First-principles data

At the r2SCAN+rVV10 level, one triplet O2 molecule in amorphous SnO2 (at one cell's lowest site, centred 2.67 Å from the nearest atom of the undisturbed glass, closest contact O to O 2.63 Å, at rest) (remark: a learned potential made the glass; the search can miss sites where the gas takes an electron or reacts) shows a highest harmonic normal-mode frequency of the gas species with the glass network fixed of 1620 1/cm, a 2nd largest harmonic wavenumber of the guest species with the host immobilized of 190 1/cm, a guest harm. vib. freq. (3rd highest, glass fixed) of 180 1/cm, a 4th highest guest harmonic frequency in the frozen-host approximation of 100 1/cm, a 5th highest guest harmonic frequency in the frozen-host approximation of 80 1/cm and a 6th highest guest harmonic frequency in the frozen-host approximation of 60 1/cm.
According to r2SCAN+rVV10, one H2O molecule in a-GeSe2 (most favorable site in one cell, center to nearest glass atom 2.76 Å before insertion, shortest contact after insertion 2.35 Å for H–Se, no thermal motion) (remark: a learned potential made the glass) has a highest harmonic normal-mode frequency of the gas species with the glass network fixed of 3700 1/cm, a 2nd largest harmonic wavenumber of the guest species with the host immobilized of 3430 1/cm, a guest harm. vib. freq. (3rd highest, glass fixed) of 1570 1/cm, a 4th highest guest harmonic frequency in the frozen-host approximation of 560 1/cm, a 5th highest guest harmonic frequency in the frozen-host approximation of 400 1/cm and a 6th highest guest harmonic frequency in the frozen-host approximation of 360 1/cm.
At the r2SCAN+rVV10 level, one He atom in a-MgSiO3 (most favorable site in one cell, center to nearest glass atom 2.76 Å before insertion, shortest contact after insertion 2.77 Å for He–O, no thermal motion) (remark: a learned potential made the glass) shows a highest harmonic normal-mode frequency of the gas species with the glass network fixed of 190 1/cm, a 2nd largest harmonic wavenumber of the guest species with the host immobilized of 90 1/cm and a guest harm. vib. freq. (3rd highest, glass fixed) of 70 1/cm.
At the r2SCAN+rVV10 level, one N2 molecule in a-TiSi2O6 (most favorable site in one cell, center to nearest glass atom 3.12 Å before insertion, shortest contact after insertion 2.60 Å for N–Ti, no thermal motion) (remark: a learned potential made the glass; bonds of the glass change) shows a highest harmonic normal-mode frequency of the gas species with the glass network fixed of 2500 1/cm, a 2nd largest harmonic wavenumber of the guest species with the host immobilized of 210 1/cm, a guest harm. vib. freq. (3rd highest, glass fixed) of 180 1/cm, a 4th highest guest harmonic frequency in the frozen-host approximation of 120 1/cm, a 5th highest guest harmonic frequency in the frozen-host approximation of 90 1/cm and a 6th highest guest harmonic frequency in the frozen-host approximation of 50 1/cm.
According to r2SCAN+rVV10, one He atom in a-Ta3N5 (most favorable site in one cell, center to nearest glass atom 2.37 Å before insertion, shortest contact after insertion 2.45 Å for He–N, no thermal motion) (remark: a learned potential made the glass) has a highest harmonic normal-mode frequency of the gas species with the glass network fixed of 400 1/cm, a 2nd largest harmonic wavenumber of the guest species with the host immobilized of 270 1/cm and a guest harm. vib. freq. (3rd highest, glass fixed) of 190 1/cm.
According to r2SCAN+rVV10, one He atom in a-LaAlO3 (at one cell's bottleneck, in a ring of 3 Al, 1 La and 4 O atoms, centred 2.04 Å from the nearest atom of the undisturbed glass, closest contact He to O 2.20 Å, at the transition state) (remark: a learned potential made the glass) has a highest harmonic normal-mode frequency of the gas species with the glass network fixed of 730 1/cm and a 2nd largest harmonic wavenumber of the guest species with the host immobilized of 540 1/cm.
According to r2SCAN+rVV10, one Kr atom in a-ZrSiO4 (at one cell's bottleneck, in a ring of 2 Zr, 4 Si and 6 O atoms, centred 1.66 Å from the nearest atom of the undisturbed glass, closest contact Kr to O 2.57 Å, at the transition state) (remark: a learned potential made the glass; bonds of the glass change) has a highest harmonic normal-mode frequency of the gas species with the glass network fixed of 240 1/cm and a 2nd largest harmonic wavenumber of the guest species with the host immobilized of 140 1/cm.